Calculated properties

1. amorphous Si₃N₄ surface with 4.3 NH₂ nm⁻² and 4.3 NH nm⁻², reaction N-H* + RuCp2 → N-Ru(C5H5)* + CpH (RuCp2 = bis(cyclopentadienyl)ruthenium) at a full inhibitor layer of butanal (bound by butanal → C4H8O*; 0.9 per nm²), 1.16 nm² slab cell, gas phase at 10 Pa: transition-state theory on rev-vdW-DF2//r²SCAN+rVV10 (remark: not checked against measurements; its edge-sharing tetrahedra may be unusually reactive; one patch of a glass that a learned potential made; the slab has a lower form; with estimated vibrations) Arrhenius activation energy of the reaction from the adsorbed state (250 °C) 2.29 eV, log10 of the rate constant of the reaction from the adsorbed state in s⁻¹ (250 °C) -10.3, log10 of the reverse rate constant in s⁻¹ (250 °C) 7.6, Arrhenius activation energy of desorption of the gaseous product (250 °C) 1.05 eV, log10 of the rate constant of desorption of the gaseous product in s⁻¹ (250 °C) 8.3, log10 of the reaction probability per collision (250 °C) -20.1
2. amorphous SiO₂ surface with an OH density of 4.1 nm⁻², reaction O-H* + HfCp(NMe2)3 → O-Hf(C5H5)(NMe2)2* + HNMe2 (HfCp(NMe2)3 = (cyclopentadienyl)tris(dimethylamido)hafnium) at a full inhibitor layer of 2,2,6,6-tetramethyl-3,5-heptanedione (enol) (bound by Hthd + OH* → C11H19O2* + H2O; 1.4 per nm²), less one molecule per cell,, 1.45 nm² slab cell, gas phase at 10 Pa: transition-state theory on optB88-vdW//r²SCAN+rVV10 (remark: not checked against measurements; from a constrained structure, not a true saddle; one patch of a glass that a learned potential made; the slab has a lower form; with estimated vibrations) Arrhenius activation energy of the reaction from the adsorbed state (250 °C) 0.11 eV, log10 of the rate constant of the reaction from the adsorbed state in s⁻¹ (250 °C) 9.2, log10 of the reverse rate constant in s⁻¹ (250 °C) 5.8, log10 of the reaction probability per collision (250 °C) 0.0
3. Co (0001), bare, reaction MoO2Cl2 → MoOCl2* + O* at a full inhibitor layer of acetylacetone (enol) (bound by Hacac → C5H7O2* + ½ H2; 2.7 per nm²), 1.47 nm² slab cell, gas phase at 10 Pa: transition-state theory on r²SCAN+rVV10 (remark: not checked against measurements; from a constrained structure, not a true saddle; the adsorbed precursor is ionized, so this holds only at about one per cell; the inhibitors move aside, over an unknown barrier; the top may be a constrained point on the way into the layer; with estimated vibrations) Arrhenius activation energy of the reaction from the adsorbed state (400 °C) 0.64 eV, log10 of the prefactor of the reaction from the adsorbed state in s⁻¹ (400 °C) 12.8, log10 of the rate constant of the reaction from the adsorbed state in s⁻¹ (400 °C) 8.0, log10 of the forward rate per site in s⁻¹, ignoring the reverse reaction (400 °C) 0.1
4. bare W(110), reaction HfCp(NMe2)3 → C11H22HfN3* + H* (by C-H scission; HfCp(NMe2)3 = (cyclopentadienyl)tris(dimethylamido)hafnium) at a full inhibitor layer of 1,2,4-triazole (bound by triazole → C2H3N3*; 2.7 per nm²), 1.48 nm² cell, gas at 10 Pa: transition-state theory on r²SCAN+rVV10 (remark: not checked against measurements; with estimated vibrations) Arrhenius activation energy of the reaction from the adsorbed state (250 °C) 0.62 eV, log10 of the prefactor of the reaction from the adsorbed state in s⁻¹ (250 °C) 8.2, log10 of the rate constant of the reaction from the adsorbed state in s⁻¹ (250 °C) 2.2, log10 of the reaction probability per collision (250 °C) -6.3
5. H-capped germanium (100)-(2×1) surface, one H on each atom of the dimers, reaction Ge-H* + Ge2H6 → Ge-GeH2(GeH3)* + H2, 1.28 nm² slab cell, gas phase at 10 Pa: transition-state theory on HSE06-D3(BJ)//r²SCAN+rVV10 (remark: r2SCAN+rVV10 missed its lab check on sticking probabilities; a lower path may exist) Arrhenius activation energy of the reaction from the adsorbed state (250 °C) 1.73 eV, log10 of the rate constant of the reaction from the adsorbed state in s⁻¹ (250 °C) -4.4, log10 of the reverse rate constant in s⁻¹ (250 °C) -10.7, log10 of the reaction probability per collision (250 °C) -15.7
6. Mo (110), bare, reaction Mo(CO)6 → Mo(CO)6* (between the inhibitors) at a full inhibitor layer of butylamine (bound by BuNH2 → C4H10N* + ½ H2; 5.9 per nm²), less one molecule per cell,, 1.54 nm² slab cell, gas phase at 10 Pa: transition-state theory on r²SCAN+rVV10 (remark: not checked against measurements; from a constrained structure, not a true saddle; its electronic state is in doubt; the top may be a constrained point on the way into the layer; with estimated vibrations) Arrhenius activation energy of the reaction from the adsorbed state (250 °C) 1.41 eV, log10 of the prefactor of the reaction from the adsorbed state in s⁻¹ (250 °C) 9.4, log10 of the rate constant of the reaction from the adsorbed state in s⁻¹ (250 °C) -4.3
7. amorphous Al₂O₃ surface with an OH density of 7.2 nm⁻², reaction O-H* + BCl3 → O-BCl2* + HCl, 1.11 nm² slab cell, gas phase at 10 Pa: transition-state theory on r²SCAN+rVV10 (remark: this method missed its lab check on sticking probabilities; a lower path may exist; includes a surface proton's move; one patch of a glass that a learned potential made; other bonds change too; the saddle may be that of another motion; the slab has a lower form; with estimated vibrations) Arrhenius activation energy of the reaction from the adsorbed state (250 °C) 0.63 eV, log10 of the prefactor of the reaction from the adsorbed state in s⁻¹ (250 °C) 13.4, log10 of the rate constant of the reaction from the adsorbed state in s⁻¹ (250 °C) 7.3
8. Ru (0001), bare, reaction HfCp(NMe2)3 → C11H22HfN3* + H* (by C-H scission; HfCp(NMe2)3 = (cyclopentadienyl)tris(dimethylamido)hafnium) at a full inhibitor layer of trichloro(propyl)silane (bound by Si(nPr)Cl3 → SiC3H7Cl* + 2 Cl*; 1.3 per nm²), less one molecule per cell,, 1.57 nm² slab cell, gas phase at 10 Pa: transition-state theory on rev-vdW-DF2//r²SCAN+rVV10 (remark: not checked against measurements; the inhibitors move aside, over an unknown barrier; with estimated vibrations) Arrhenius activation energy of the reaction from the adsorbed state (250 °C) 0.37 eV, log10 of the rate constant of the reaction from the adsorbed state in s⁻¹ (250 °C) 9.6, log10 of the reverse rate constant in s⁻¹ (250 °C) 4.7, log10 of the reaction probability per collision (250 °C) 0.0
9. clean (100) surface of TiN, reaction Mo(NMe2)4 → C8H23MoN4* + H* (by C-H scission, on the surface's metal atoms; Mo(NMe2)4 = tetrakis(dimethylamido)molybdenum) at a full inhibitor layer of aniline (bound by aniline → C6H6N* + ½ H2; 4.5 per nm²), less one molecule per cell,, 1.78 nm² slab cell, gas phase at 10 Pa: transition-state theory on r²SCAN+rVV10 (remark: not checked against measurements; from a constrained structure, not a true saddle; with estimated vibrations) Arrhenius activation energy of the reaction from the adsorbed state (250 °C) 1.62 eV, log10 of the prefactor of the reaction from the adsorbed state in s⁻¹ (250 °C) 8.0, log10 of the rate constant of the reaction from the adsorbed state in s⁻¹ (250 °C) -7.6, log10 of the reaction probability per collision (250 °C) -19.9
10. bare C54-phase TiSi₂(001), reaction hexyne → C6H9* + H* (by C-H scission; hexyne = 3-hexyne), 1.57 nm² slab cell, gas phase at 10 Pa: transition-state theory on optB88-vdW//r²SCAN+rVV10 (remark: r2SCAN+rVV10 missed its lab check on sticking probabilities; the adsorbed molecule has a nearly broken bond; the slab has a lower form) Arrhenius activation energy of the reaction from the adsorbed state (250 °C) 0.52 eV, log10 of the rate constant of the reaction from the adsorbed state in s⁻¹ (250 °C) 8.1
11. amorphous HfO₂ surface with an OH density of 6.7 nm⁻², reaction [C4H10O3Si]H* + HfCp(NMe2)3 → [C4H10O3Si]Hf(C5H5)(NMe2)2* + HNMe2 (HfCp(NMe2)3 = (cyclopentadienyl)tris(dimethylamido)hafnium) at a full inhibitor layer of butyltrihydroxysilane (bound by Si(nBu)(OH)3 + OH* → SiC4H11O3* + H2O; 4.2 per nm²), less one molecule per cell,, 1.19 nm² slab cell, gas phase at 10 Pa: transition-state theory on ωB97M-V//r²SCAN+rVV10 (remark: not checked against measurements; an unconfirmed saddle; one patch of a glass that a learned potential made; the reference layer relaxed to a lower form; with estimated vibrations) Arrhenius activation energy of the reaction from the adsorbed state (250 °C) 0.24 eV, log10 of the rate constant of the reaction from the adsorbed state in s⁻¹ (250 °C) 8.7, log10 of the reverse rate constant in s⁻¹ (250 °C) 5.7, log10 of the reaction probability per collision (250 °C) -1.1
12. bare Cu(111), reaction SiH3(NiPr2) → SiH2(NiPr2)* + H* (SiH3(NiPr2) = (diisopropylamino)silane) at a full inhibitor layer of butanethiol (bound by BuSH → C4H9S* + ½ H2; 6.1 per nm²), less one molecule per cell,, 1.48 nm² cell, gas at 10 Pa: transition-state theory on r²SCAN+rVV10 (remark: not checked against measurements; with estimated vibrations) Arrhenius activation energy of the reaction from the adsorbed state (250 °C) 1.64 eV, log10 of the prefactor of the reaction from the adsorbed state in s⁻¹ (250 °C) 12.4, log10 of the rate constant of the reaction from the adsorbed state in s⁻¹ (250 °C) -3.4, log10 of the reverse rate constant in s⁻¹ (250 °C) 8.4, log10 of the reaction probability per collision (250 °C) -17.0
13. H-capped silicon (100)-(2×1) surface, one H on each atom of the dimers, reaction Ru(tmm)(CO)3 → Ru(tmm)(CO)2* + CO (Ru(tmm)(CO)3 = tricarbonyl(trimethylenemethane)ruthenium) at a full inhibitor layer of butylphosphonic acid (bound by BuPO3H2 + H* → PC4H10O3* + H2; 5.1 per nm²), 1.18 nm² slab cell, gas phase at 10 Pa: transition-state theory on r²SCAN+rVV10 (remark: not checked against measurements; a surface atom is drawn up, over an unknown barrier; from a constrained structure, not a true saddle; its electronic state is in doubt; other bonds change too; with estimated vibrations) Arrhenius activation energy of the reaction from the adsorbed state (250 °C) 5.78 eV, log10 of the prefactor of the reaction from the adsorbed state in s⁻¹ (250 °C) 14.4, log10 of the rate constant of the reaction from the adsorbed state in s⁻¹ (250 °C) -41.3, log10 of the reaction probability per collision (250 °C) -54.5
14. Cu₂O(100) with 5.6 bridging OH/nm² (model of native copper oxide), reaction Ru(EtCp)2 → C14H17Ru* + H* (by C-H scission, and then H2O leaves to the gas; Ru(EtCp)2 = bis(ethylcyclopentadienyl)ruthenium) at a full inhibitor layer of aniline (bound by aniline + OH* → C6H6N* + H2O; 4.2 per nm²), less one molecule per cell,, 1.43 nm² slab cell, gas phase at 10 Pa: transition-state theory on r²SCAN+rVV10 (remark: not checked against measurements; an unconfirmed saddle; with estimated vibrations) Arrhenius activation energy of the reaction from the adsorbed state (250 °C) 1.31 eV, log10 of the prefactor of the reaction from the adsorbed state in s⁻¹ (250 °C) 12.5, log10 of the rate constant of the reaction from the adsorbed state in s⁻¹ (250 °C) -0.1, log10 of the reverse rate constant in s⁻¹ (250 °C) 10.4, log10 of the reaction probability per collision (250 °C) -14.6